First-principles data

| formula | symmetry | system | method | remark | result |
|---|---|---|---|---|---|
| Ni2GeSi | Pmc2_1 | - | DFT-LDA | - | density of states within about 0.4 eV of the Fermi energy 0.301 states/eV per atom |
| NbWSSe3 | Pmm2 | - | GFN1-xTB (tight binding) | - | density of states within about 0.4 eV of the Fermi energy 0.556 states/eV per atom |
| TaVN2 | Imm2 | - | revTPSS | - | density of states within about 0.4 eV of the Fermi energy 0.128 states/eV per atom |
| Sn4S4SeTe3 | Cm | - | PBE+SOC | - | density of states within about 0.4 eV of the Fermi energy 0.215 states/eV per atom |
| Ba3SrBi2 | Immm | - | WC | - | density of states within about 0.4 eV of the Fermi energy 0.529 states/eV per atom |
| HfZrV4 | F-43m | (1,1) superlattice | DFT (PBEsol) | - | density of states within about 0.4 eV of the Fermi energy 1.839 states/eV per atom |
| NbWMo6 | Pmmm | (1,1) superlattice | DFT-LDA | - | density of states within about 0.4 eV of the Fermi energy 0.551 states/eV per atom |
| BiRuO3 | R3c | - | DFT (PBE) | doubtful: the average over energy may be far from the value at the Fermi level itself, and can even change the other way | density of states within about 0.4 eV of the Fermi energy 0.578 states/eV per atom |
| LiLaCdSbAs | Pmmm | (1,1) superlattice | DFT (PBEsol) | - | density of states within about 0.4 eV of the Fermi energy 0.370 states/eV per atom |
| TaWMo4 | Cmme | (2,2) superlattice | DFT (PBEsol) | - | density of states within about 0.4 eV of the Fermi energy 0.546 states/eV per atom |
| MoWRu4Co2 | P-6m2 | (1,1) superlattice | DFT-LDA | - | density of states within about 0.4 eV of the Fermi energy 1.183 states/eV per atom; spin polarization near E_F 0.06 %; maximum site-projected spin moment 0.869 μ_B |
| Y2Ag2MgSn | P3m1 | 1 + 1 superlattice | DFT (PBE) | - | density of states within about 0.4 eV of the Fermi energy 0.733 states/eV per atom |